{"formula": "Sc₄Zr₂Al₂ON", "sg": "I4/mmm", "xc": "r2SCAN", "cell volume per atom [Å³ per atom]": 17}
{"formula": "LaSeO3H", "sg": "P21/m", "xc": "HSE06", "remark": "without LO-TO splitting", "highest-frequency Γ mode without LO–TO splitting [cm-1]": 1099}
{"formula": "InLa2Zn3Al4", "sg": "P-4m2", "xc": "AM05", "theoretical electronic band gap [eV]": 0.0}
{"formula": "AgCuTl₂S₄", "sg": "I4̄2m", "xc": "SG4", "cell volume per atom [Å³ per atom]": 23}
{"formula": "ordered YSc₀.₅Ga₀.₅N₂", "sg": "Pmmm", "xc": "MACE-MPA-0+D3(BJ) (machine-learned potential)", "formation energy from the elements [eV/atom]": -1.4}
{"formula": "ordered Ag₂CdIn₀.₅Ga₀.₅", "sg": "Cmmm", "xc": "rev-vdW-DF2", "mean density of states in a window of roughly ±0.2 eV centred on EF [states/eV per atom]": 0.272}
{"formula": "ZrAuZn4", "sg": "P6/mmm", "case": "+1.6% biaxial strain in the (11-20) plane, other dimensions held", "xc": "mBEEF", "mean density of states in a window of roughly ±0.2 eV centred on EF [states/eV per atom]": 0.397}
{"formula": "ordered Cs₀.₅Rb₀.₅AgS", "sg": "P4mm", "xc": "r2SCAN", "remark": "doubtful", "direction-averaged hole mass mh (harmonic mean) [m0]": 0.926}
{"formula": "Ge2As2Te5", "sg": "P-3m1", "case": "-2.25% uniaxial strain along [11-20]", "xc": "SCAN", "theoretical electronic band gap [eV]": 0.2}
{"formula": "MgPbHgSnTe4", "sg": "P2/m", "xc": "PBEsol", "formation energy from the elements [eV/atom]": -0.4}
{"formula": "CuAgB₂S₄", "sg": "I4̄", "case": "+1.2% equibiaxial strain in (100)", "xc": "r2SCANh", "theoretical lowest direct band-gap energy E_dir [eV]": 2.969, "total energy per atom referenced to zero strain [meV per atom]": 2.044, "average in-plane stress (σxx + σyy)/2 (tensile > 0) [GPa]": 1.790}
{"formula": "AgBiW2O8", "sg": "P-1", "xc": "r2SCAN", "formation energy from the elements [eV/atom]": -1.9}
{"formula": "SnGe3", "sg": "R3m", "case": "+1.5% biaxial strain in the (0001) plane", "xc": "HSE06", "mean density of states in a window of roughly ±0.2 eV centred on EF [states/eV per atom]": 0.028}
{"formula": "CsZn₄BiAs₂", "sg": "P4/mmm", "xc": "r2SCAN", "remark": "without LO-TO splitting", "highest-frequency Γ mode without LO–TO splitting [cm-1]": 215}
{"formula": "InCdGaF₆", "sg": "P312", "case": "+2.4% equibiaxial strain in (0001)", "xc": "r2SCAN", "ε(0)": 12}
{"formula": "HfMo₂O₈ (hafnium molybdate)", "sg": "P3̄m1", "case": "-1.2% equibiaxial strain in (0001)", "xc": "HSE06+D3", "remark": "without LO-TO splitting", "highest-frequency Γ mode without LO–TO splitting [cm-1]": 1065}
{"formula": "SrMoF₆", "sg": "P312", "case": "(112̄0) biaxial strain, ε∥ = +1.6%, ε⊥ = 0", "xc": "HSE06", "mean NN distance [Å]": 2.012, "distance from strontium to the closest atom in its first coordination shell [Å]": 2.417, "longest Sr–X distance (X = first-shell neighbor) [Å]": 2.489}
{"formula": "CdZnS2", "sg": "P63mc", "xc": "evGW@r2SCAN", "theoretical lowest direct band-gap energy E_dir [eV]": 2.914}
{"formula": "ordered In₀.₅Ga₀.₅P₀.₅Sb₀.₅", "sg": "P3m1", "case": "[0001], [11̄00] shear strain component = +4.5%", "xc": "HSE06", "remark": "without LO-TO splitting", "highest-frequency Γ mode without LO–TO splitting [cm-1]": 333}
{"formula": "Ga₅N₄Sb", "sg": "R3m", "xc": "PET-MAD-S 1.6 (machine-learned potential)", "formation energy from the elements [eV/atom]": -0.4}
{"formula": "BePbSb₂", "sg": "I4̄2d", "xc": "PET-OMAD-S (machine-learned potential)", "cell volume per atom [Å³ per atom]": 29}
{"formula": "α-PbBiVO₅", "xc": "r2SCAN", "ε(0)": 25}
{"formula": "ordered Cd₀.₈Mg₀.₂Se₀.₂Te₀.₈", "sg": "I4̄m2", "xc": "SOGGA", "theoretical electronic band gap [eV]": 0.9}
{"formula": "Mn4CP", "sg": "I422", "case": "on the lattice of Mn4BC", "xc": "MS-B86bl", "total magnetic moment per atom [μ_B/atom]": 0.4}